Simulation summary

Q: What does r²SCAN give for the (110) face of Pd4AuSn (space group C2/m) (film thickness 7.1 Å) (remark: doubtful)?
A: The DOS near EF (about ±0.2 eV) is 0.463 states/eV per atom.

Task: estimate the TASK result for the (100) face of ordered Cd0.5Hg0.5S (space group Pna2_1) (film thickness 10.8 Å).
Answer: calculated lowest direct bandgap 1.921 eV

Q: What does PBEsol give for the (010) face of LaRh6In5 (space group Cmmm) (film thickness 20.4 Å)?
A: The surface energy per unit area is 1.43 J/m^2.

Q: What does vdW-DF-cx give for Zr2V3Ir (space group P6_3/mmc)?
A: The DOS near EF (about ±0.4 eV) is 1.057 states/eV per atom.